Task: estimate the rev-vdW-DF2//r²SCAN+rVV10 result for Hf(NEtMe)4 adsorbed on bare α-MoO3(010) (adsorbed without dissociation, 0.77/nm²) (remark: not checked against measurements; the gap nearly closes, so it's sensitive to the cell and method).
Answer: ΔE_ads (negative means binding) -1.59 eV

Task: estimate the RPBE on rescaled rev-vdW-DF2 geometries result for Ti in place of one Cu atom 1.0 Å below the Al-terminated θ-CuAl2(001) surface (remark: the same calculation in rev-vdW-DF2 missed its lab check on pure metals).
Answer: substitution energy of Ti for Cu relative to bulk Ti and bulk Cu 0.61 eV and E_seg (vs. equivalent site 3.5 Å deep, negative when this site is preferred) -0.59 eV

Task: estimate the r²SCAN+rVV10 result for an I atom (bonded to 3 Ru of the surface) of reacted TiI4 (split into I3Ti (on Ru) and I (on Ru)) on bare Ru(0001) (coverage 0.99 per nm²) (remark: other products may be lower).
Answer: minimum adsorbate–substrate bond length d(I–Ru) 2.71 Å, longest I–Ru bond length to the surface 2.77 Å and z coordinate relative to the highest non-hydrogen atom of the slab without adsorbate 2.2 Å

Q: What does ωB97M-V//ωB97X-D3(BJ) give for gaseous AlCl3(NMe3) (name: trichloro(trimethylamine)aluminium)?
A: The ΔE for relaxation of the cation from the neutral geometry to a weakly bound fragment complex is -1.30 eV.

Q: What does LDA on r²SCAN+rVV10 geometries give for a free-standing (111) film of 5 cation layers cut from polar orthorhombic (Pca21) HfO2 (polar axis c, 1×2 cell, with 1 × (F⁻ added on the positive face and O replaced by F on the negative face) per 90 Å² cell) (remark: not checked against measurements; includes the effect of the field from its faces' net charge)?
A: The surface excess energy per unit area, averaged over the top and bottom surfaces and referenced to the crystal and free HF and H2O at 0 K is 1.315 J/m^2, the energy measured from bulk monoclinic (P21/c) and reservoirs of free HF and H2O at 0 K is 417.3 meV per cation and the ΔE_rxn per surface charge pair for bare slab + HF → modified slab + H2O is -3.964 eV.

Q: What does PBE0-D3(BJ)//ωB97X-D3(BJ) give for the gas-phase ion-pair formation e⁻ + VO(OiPr)2 → VO(OiPr)⁻ + OiPr⁺ (rearranged) + e⁻ (remark: not checked against measurements)?
A: The thermochemical threshold E_th(0 K) is 8.51 eV.

Q: What does ωB97M-V//ωB97X-D3(BJ) give for the gas-phase dissociation InH2Et⁻ → InH2 + C2H5⁻ (remark: not checked against measurements)?
A: The dissociation energy D_0 is 3.17 eV.

Task: estimate the r²SCAN+rVV10 result for a free-standing (01-11) film of 4 cation layers cut from hexagonal (P-3m1) La2O3 (indices based on a 3.9 × 3.9 × 6.1 Å unit cell, bare surfaces) (remark: not checked against measurements).
Answer: tensile (+) or compressive (−) surface stress along the cell's 3.93 Å axis 2.09 N/m, surface stress perpendicular to the 3.93 Å cell edge (tensile positive) 1.22 N/m and shear surface stress abs(f_12) (axis 1 along the 3.93 Å lattice vector) 0.00 N/m